Simulation summary

| formula | case | theory | remark | result |
|---|---|---|---|---|
| reaction Ti(cyclo[CCHCHCHCHCH])* → Ti* + cyclo[CCHCHCHCHCH]* on Si/Ti-terminated C54-TiSi2(131) (axes a < b < c) | - | harmonic transition-state theory on r2SCAN+rVV10//rev-vdW-DF2 | the same calculation in rev-vdW-DF2 missed its lab check on barriers | log₁₀ of the forward rate constant kf (s⁻¹) at 200 °C -5.6; log₁₀ of the forward rate constant kf (s⁻¹) at 300 °C -2.3; log₁₀ of the forward rate constant kf (s⁻¹) at 400 °C 0.1; base-10 logarithm of the per-site reverse rate constant in s⁻¹ at 300 °C and unit coverages 5.8 |
| surface reaction CH3CH2I_ads → CH2CH2I_ads + H_ads on Ir(111) with 2.9 × 10¹⁴ cm⁻² of preadsorbed CH2CHCH2 | surface cell area 1.03 nm² | harmonic transition-state theory on optB88-vdW//rev-vdW-DF2 | the same calculation in rev-vdW-DF2 missed its lab check on clean surfaces' barriers; the layer rearranges into a higher form than its reference, and a lower one may exist; further bonds break past the saddle | log₁₀ of the forward rate constant kf (s⁻¹) at 200 °C 9.4; log₁₀ of the forward rate constant kf (s⁻¹) at 300 °C 10.0; log₁₀ of the forward rate constant kf (s⁻¹) at 400 °C 10.5; base-10 logarithm of the per-site reverse rate constant in s⁻¹ at 300 °C and unit coverages 12.3 |
| scission of surface-bound CH2C into surface-bound CH2 and a carbon adatom on Rh(100) | - | harmonic transition-state theory on rev-vdW-DF2 | this method missed its lab check on barriers; further bonds break past the saddle | log₁₀ of the forward rate constant kf (s⁻¹) at 200 °C 2.1; log₁₀ of the forward rate constant kf (s⁻¹) at 300 °C 4.0; log₁₀ of the forward rate constant kf (s⁻¹) at 400 °C 5.4; base-10 logarithm of the per-site reverse rate constant in s⁻¹ at 300 °C and unit coverages 0.9 |
| the reaction HCOOH* → COOH* + H* on Ru(0001) precovered with 5.9 O per nm² | 1.02 nm² cell | harmonic transition-state theory on rev-vdW-DF2 | this method missed its lab check on clean surfaces' barriers; the barrier may be too high, as the path starts above the reactants' lowest state | log₁₀ of the forward rate constant kf (s⁻¹) at 200 °C 4.7; log₁₀ of the forward rate constant kf (s⁻¹) at 300 °C 6.0; log₁₀ of the forward rate constant kf (s⁻¹) at 400 °C 7.0; base-10 logarithm of the per-site reverse rate constant in s⁻¹ at 300 °C and unit coverages 5.4 |
| reaction Cu(dmap)2* → Cu(dmap)* + dmap* on Al-terminated θ-CuAl2(001) | dmap: 1-dimethylamino-2-propoxide | harmonic transition-state theory on optB88-vdW//rev-vdW-DF2 | the same calculation in rev-vdW-DF2 missed its lab check on barriers; a bond is so stretched that an adsorbate may be little more than its pieces | log₁₀ of the forward rate constant kf (s⁻¹) at 200 °C 11.0; log₁₀ of the forward rate constant kf (s⁻¹) at 300 °C 11.3; log₁₀ of the forward rate constant kf (s⁻¹) at 400 °C 11.5 |
| the reaction SiH2I2* → SiH2I* + I* on Si-terminated Mo3Si(110) precovered with 17.0 O per nm² | 1.35 nm² cell | harmonic transition-state theory on r2SCAN+rVV10//rev-vdW-DF2 | the same calculation in rev-vdW-DF2 missed its lab check on clean surfaces' barriers; the surface itself rearranges; the layer rearranges into a lower form than its reference; it may split as it lands; the layer has a lower arrangement that the search missed; counts from the reactant's rearranged layer; the top may be too high, as its layer is in a higher form than the reactant's; the search may have missed a lower arrangement of the layer; may include a further rebuilding of the surface; only an estimate, as no saddle converged | log₁₀ of the forward rate constant kf (s⁻¹) at 200 °C -1.0; log₁₀ of the forward rate constant kf (s⁻¹) at 300 °C 1.4; log₁₀ of the forward rate constant kf (s⁻¹) at 400 °C 3.2 |
| surface reaction SiHCl3_ad → SiCl3_ad + H_ad on Si-terminated MoSi2(112) (tetragonal phase) in the presence of 16.9 coadsorbed F per nm² | surface cell area 1.24 nm² | harmonic transition-state theory on optB88-vdW//rev-vdW-DF2 | the same calculation in rev-vdW-DF2 missed its lab check on clean surfaces' barriers; the surface itself rearranges; the layer has a lower arrangement that the search missed; the layer rearranges into a higher form than its reference, and a lower one may exist; may include a further rebuilding of the surface; further bonds break past the saddle | log₁₀ of the forward rate constant kf (s⁻¹) at 200 °C -23.1; log₁₀ of the forward rate constant kf (s⁻¹) at 300 °C -16.9; log₁₀ of the forward rate constant kf (s⁻¹) at 400 °C -12.6 |
| reaction CH3C(CH2)O* + O* → CH3C(CH)O* + OH* on the W(110) surface | - | harmonic transition-state theory on RPBE//rev-vdW-DF2 | - | base-10 logarithm of the per-site forward rate constant in s⁻¹ at 200 °C and unit coverages -0.8; base-10 logarithm of the per-site forward rate constant in s⁻¹ at 300 °C and unit coverages 1.6; base-10 logarithm of the per-site forward rate constant in s⁻¹ at 400 °C and unit coverages 3.3; base-10 logarithm of the per-site reverse rate constant in s⁻¹ at 300 °C and unit coverages 7.7 |
| ZrCl4(ads) → ZrCl3(ads) + Cl(ads) on Al-terminated D023-ZrAl3(110) | - | harmonic transition-state theory on r2SCAN+rVV10//rev-vdW-DF2 | the same calculation in rev-vdW-DF2 missed its lab check on barriers | log₁₀ of the forward rate constant kf (s⁻¹) at 200 °C 1.5; log₁₀ of the forward rate constant kf (s⁻¹) at 300 °C 3.6; log₁₀ of the forward rate constant kf (s⁻¹) at 400 °C 5.1; base-10 logarithm of the per-site reverse rate constant in s⁻¹ at 300 °C and unit coverages 7.7; log10 of the reactive sticking coefficient at 300 °C 0.0 |
| AlH(CH3)2* → AlH(CH3)* + CH3* on Al-terminated RuAl(100) with 14.9 preadsorbed Al atoms/nm² | surface cell area 1.07 nm² | harmonic transition-state theory on r2SCAN+rVV10//rev-vdW-DF2 | the same calculation in rev-vdW-DF2 missed its lab check on clean surfaces' barriers; the barrier may be too high, as the path starts above the reactants' lowest state; the layer is metastable; further bonds break past the saddle | log₁₀ of the forward rate constant kf (s⁻¹) at 200 °C 7.9; log₁₀ of the forward rate constant kf (s⁻¹) at 300 °C 8.6; log₁₀ of the forward rate constant kf (s⁻¹) at 400 °C 9.1; base-10 logarithm of the per-site reverse rate constant in s⁻¹ at 300 °C and unit coverages 6.2; log10 of the reactive sticking coefficient at 300 °C 0.0 |
| N2H4* → 2 NH2* at an Mo(110) surface covered beforehand by 2.3 (EtCp) per square nanometre | surface cell area 1.75 nm² | harmonic transition-state theory on rev-vdW-DF2 | this method missed its lab check on clean surfaces' barriers | log₁₀ of the forward rate constant kf (s⁻¹) at 200 °C 10.7; log₁₀ of the forward rate constant kf (s⁻¹) at 300 °C 11.2; log₁₀ of the forward rate constant kf (s⁻¹) at 400 °C 11.5; base-10 logarithm of the per-site reverse rate constant in s⁻¹ at 300 °C and unit coverages -14.0 |
| reaction Al(C2H5)2(Cp)* → Al(C2H5)(Cp)* + C2H5* on Al/Rh-terminated RhAl(110) | - | harmonic transition-state theory on RPBE//rev-vdW-DF2 | an adsorbate's ring lies on the surface, and has nearly left its metal | log₁₀ of the forward rate constant kf (s⁻¹) at 200 °C 10.8; log₁₀ of the forward rate constant kf (s⁻¹) at 300 °C 11.2; log₁₀ of the forward rate constant kf (s⁻¹) at 400 °C 11.4; base-10 logarithm of the per-site reverse rate constant in s⁻¹ at 300 °C and unit coverages 6.7 |